HSE06 run on interstitial hydrogen near the interface of a HfO2 layer on In-terminated InAs(001), 4.7 Å into the amorphous HfO2 from interface 2, the lower cation-terminated (001) face of InAs against HfO2, bonded to 1 O at charge +1, bonded to 2 Hf at charge -1 (remark: one site in one model; shallow levels aren't counted) finished: stable charge across the gap of InAs = 1 e
ωB97M-V/SMD//B3LYP-D4 with 12 explicit outer waters run on loss of H⁺ from [Pd(C2H8N2)(H2O)2]²⁺ to form [Pd(C2H8N2)(OH)(H2O)]⁺ in aqueous solution, ligand, in any protonation state: ethylenediamine (remark: this method missed its lab check; the method's mean absolute error on like measurements is 1.6 log units; a structure keeps a stray imaginary mode) finished: pKa at 25 °C = 5.5, standard Gibbs energy of reaction at 25 °C = 31.4 kJ/mol
TASK on r2SCAN+rVV10 geometries run on a shorted capacitor of wurtzite AlN (0001) between Ti-ended TiN(111) electrodes, 8 cation planes thick, rock-salt TiN strained to fit the film, abrupt single-domain model, with 1/3 N added for each outermost cation at its top interface, at the bottom electrode (remark: the same calculation in r2SCAN+rVV10 missed its lab check; includes any change in the interface's bonding) finished: change in the electron barrier on polarization switching (pointing away from the electrode minus toward it) = -0.55 eV
rev-vdW-DF2 run on MoO2Br2(ads) → MoO2Br(ads) + Br(ads) on MoSi2(112) (tetragonal, Si termination, Cl precoverage 8.1 nm⁻²), 1.24 nm² cell (remark: this method missed its lab check on clean surfaces' barriers; the surface itself rearranges; an adsorbed state may be short-lived; the layer has a lower arrangement that the search missed; the barrier may be far too high, as the path may not begin at the reactant's lowest pose; the saddle has no imaginary mode on a rigid slab; the layer rearranges into a higher form than its reference, and a lower one may exist; may include a further rebuilding of the surface) finished: activation barrier from the adsorbed reactant = 1.55 eV
r²SCAN run on TiSi2 in Fddd, interstitial Be finished: Bader charge of Be = 1.32 e, magnetic moment of Be = 0 μB, relaxation volume = 9.2 Å³, shortest Be-Si distance = 2.03 Å, shortest Be-Ti distance = 2.50 Å
RPBE on r2SCAN geometries run on RuAl in Pm-3m, K on Al's site (remark: not checked against measurements) finished: solution energy (against bulk K and bulk Al) = 8.02 eV
ωB97M-V//ωB97X-D3(BJ) run on gas-phase dissociation Sb(SMe)3⁻ → Sb(SMe)2⁻ + SMe (remark: not checked against measurements) finished: dissociation energy at 0 K = 1.36 eV
HSE06 on r2SCAN geometries run on non-crystalline In–Ga–Zn oxide with [In]:[Ga]:[Zn] = 1:1:2, O atom (bonded to 2 In and 1 Ga; 3.75 Å from the defect) at an O vacancy with one H 4.3 Å away (charge -1; as H on metal; the missing O was bonded to 2 In and 2 Zn; the metals nearest to the vacant site are In at 1.7 Å, Zn at 1.9 Å, Zn at 2.0 Å, Zn at 2.6 Å and Zn at 3.3 Å) (remark: such values missed their lab check; a learned potential made the glass; it may ionize in a larger cell; metals trap two of the electrons, and in HSE06 such forms are almost never as stable as charge +1; includes a lasting rearrangement of the glass) finished: quadrupole coupling C_Q of ¹⁷O = 3.83 MHz